DFT results

We ran r2SCAN+rVV10 shifted to the HSE06 gap on PuRbH₂Br₈ (P1̄, no. 2) and found that its computed absorption threshold measured from the band-gap energy is 0.25 eV, its lowest photon energy with direct absorption coefficient α_dir ≥ 10 μm⁻¹ is 1.92 eV, its optical absorption coefficient for vertical transitions at a wavelength of 589 nm is 14 per μm and its theoretical maximum power conversion efficiency of a 0.5 μm thick solar cell from direct absorption is 24.1 %.

When intermetallic PtZn₂Ga (P6₃/mmc, no. 194) is calculated with DFT (r2SCAN), the dip position in the reflection spectrum is 710 nm and the minimum reflectance of the dip is 47 %.

When Lu₂Ba₃O₅Te (P4/mmm, no. 123) is calculated with r2SCAN shifted to the HSE06 gap, the lowest photon energy with direct absorption coefficient α_dir ≥ 1 μm⁻¹ is 3.49 eV, the computed absorption threshold measured from the band-gap energy is 0.48 eV, the lowest photon energy with direct absorption coefficient α_dir ≥ 10 μm⁻¹ is 4.41 eV, the optical absorption coefficient for vertical transitions at a wavelength of 589 nm is 0.00 per μm and the theoretical maximum power conversion efficiency of a 0.5 μm thick solar cell from direct absorption is 2.0 %.

When intermetallic Sc₆RuIn₅ (Cmmm, no. 65) is calculated with DFT (r2SCAN), the atomic volume is 21.1 Å3/atom.

When montroydite (HgO) (Pnma) is calculated with r2SCAN+rVV10, the E(VB) − E(VB−1) is 0.00 eV.

We ran r2SCAN+U on thallium neptunium chloride (Tl₂NpCl₆) (P2₁/c, no. 14) and found that its atomic volume is 32.7 Å3/atom.

We ran DFT (r2SCAN) on intermetallic VPd₂Au (Cmcm, no. 63) and found that its worst-axis ρ_0λ is 27.1 ×10⁻¹⁶ Ω m².

When MoCr3N (Pm-3m) is calculated with DFT (r2SCAN), the Mo 4d contribution to N(E_F) in states per eV per Mo atom is 0.64, the Cr 3d contribution to N(E_F) in states per eV per Cr atom is 0.50 and the N 2p contribution to N(E_F) in states per eV per N atom is 0.063.

We ran DFT (r2SCAN) on CsCdPO4 (P21) and found that its G-modulus is 13.7 GPa, its elastic modulus is 35.7 GPa, its negative ratio of transverse to axial strain is 0.31, its ρ is 4.57 g/cc, its inverse volume compressibility is 27.5 GPa and its Ranganathan–Ostoja-Starzewski anisotropy index is 1.4.

We ran DFT (r2SCAN) on lanthanum palladium platinum antimonide (La₂PdPt₃Sb₄) (P4̄m2, no. 115) and found that its reflectance at 450 nm is 47 %, its reflectance at 550 nm is 52 %, its reflectance at 633 nm is 49 % and its reflectance at 650 nm is 48 %.

When palladium zirconium fluoride (PdZrF₆) (R3̄, no. 148) is calculated with DFT (r2SCAN), the bulk modulus is 12 GPa.

When tantalum platinum sulfide (Ta₂Pt₃S₈) (Pbam, no. 55) is calculated with r2SCAN shifted to the HSE06 gap, the computed absorption threshold measured from the band-gap energy is 0.23 eV, the lowest photon energy with direct absorption coefficient α_dir ≥ 10 μm⁻¹ is 1.70 eV, the optical absorption coefficient for vertical transitions at a wavelength of 589 nm is 21 per μm and the theoretical maximum power conversion efficiency of a 0.5 μm thick solar cell from direct absorption is 26.3 %.

When barium magnesium fluoride (Ba₆Mg₁₁F₃₄) (P1̄, no. 2) is calculated with DFT (r2SCAN), the ΔE_f is -3.97 eV per atom.

We ran hybrid DFT (HSE06) on Ga₂Na₂O₂SeS (Pm, no. 6) and found that its computed minimum direct band gap is 3.57 eV and its computed fundamental gap including spin–orbit effects is 3.49 eV.

When MoLiP₂O₇ (P2₁, no. 4) is calculated with r2SCAN+U, the ΔE_f is -2.46 eV per atom.

We ran DFT (r2SCAN) on Lu2MgGe2 (P4/mbm) and found that its ΔE_f is -0.79 eV per atom.

We ran DFT (r2SCAN) on BaAu6In4 (P-6) and found that its mean Bader basin volume V_Bader of Ba is 26.5 Å3, its mean Bader basin volume V_Bader of Au is 23.9 Å3 and its mean Bader basin volume V_Bader of In is 19.2 Å3.

When strontium magnesium germanide (Sr₂Mg₆Ge₃) (P6̄2m, no. 189) is calculated with DFT (r2SCAN), the dip position in the reflection spectrum is 650 nm and the minimum reflectance of the dip is 45 %.

We ran DFT (r2SCAN) on intermetallic RhPd₃Pt₄ (Immm, no. 71) and found that its average Rh Bader charge is 0.18 e, its average Pd Bader charge is 0.08 e and its average Pt Bader charge is -0.10 e.

When CaSn(SO4)3 (R3c) is calculated with DFT (r2SCAN), the number of 5s electrons per tin atom in filled states is 0.6, the normalized first moment of the occupied Sn 5s projected density of states about the VBM is -9.10 eV, the number of 5p electrons per tin atom in filled states is 1.0, the normalized first moment of the occupied Sn 5p projected density of states about the VBM is -6.82 eV, the number of 3p electrons per sulfur atom in filled states is 1.2 and the normalized first moment of the occupied S 3p projected density of states about the VBM is -6.06 eV.

When intermetallic Y₂NiGa (P2₁/m, no. 11) is calculated with DFT (r2SCAN), the ΔE_f is -0.53 eV per atom.

We ran DFT (r2SCAN) on Y₅AsSe₄ (Immm, no. 71) and found that its plasma energy is 5.44 eV, its rms electron group velocity at E_F is 7.68 ×10⁵ m/s, its interconnect figure of merit ρλ is 13.6 ×10⁻¹⁶ Ω m², its ħω_p,min is 5.17 eV, its plasma frequency along the direction where it is highest is 5.91 eV and its figure of merit ρλ along the optimal transport axis is 11.9 ×10⁻¹⁶ Ω m².

We ran DFT (r2SCAN) on intermetallic MnPd₆Zn₃ (P2₁/m, no. 11) and found that its magnetic moment per atom is 0.00 μB per atom.

We ran DFT (r2SCAN) on Co3Rh4 (I4/mmm) and found that its atomic volume is 12.8 Å3/atom.

We ran r2SCAN+rVV10 on potassium zinc indium bromide (K₃ZnIn₃Br₈) (R3̄m, no. 166) and found that its average K Bader charge is 0.84 e, its average Zn Bader charge is 1.11 e, its average In Bader charge is 0.72 e and its average Br Bader charge is -0.72 e.

We ran DFT (r2SCAN) on Hf8C5N3 (R-3m) and found that its bulk modulus is 260 GPa.

When cesium rubidium cadmium germanide (CsRbCdGe) (Amm2, no. 38) is calculated with r2SCAN+SOC, the magnitude of the valence-band spin splitting is 0.00 meV, the valence-band spin-splitting coefficient α is 0.08 eV Å, the conduction band spin-splitting energy is 0.00 meV and the conduction band spin splitting parameter α_c is 0.16 eV Å.

We ran hybrid DFT (HSE06) on calcium indium fluoride (CaIn₂F₈) (C2/m, no. 12) and found that its computed E_g is 6.90 eV.

When Ba₈P₅Se (I4̄, no. 82) is calculated with r2SCAN+rVV10, the bulk modulus is 37 GPa.

When intermetallic LiZrNiAl (F4̄3m, no. 216) is calculated with DFT (r2SCAN), the closest Li–Al contact distance is 2.65 Å, the closest Li–Zr contact distance is 2.65 Å and the closest Zr–Ni contact distance is 2.65 Å.

We ran DFT (r2SCAN) on yttrium zinc germanide (YZn₁₁Ge) (C2/m, no. 12) and found that its ε_1 at 633 nm is -11 and its imaginary dielectric function ε_2(633 nm) is 40.

When HfMnSi (P-62m) is calculated with DFT (r2SCAN), the Mn quadrupolar coupling constant C_Q (absolute value) is 12.1 MHz and the highest-frequency Mn NQR line is 3.62 MHz.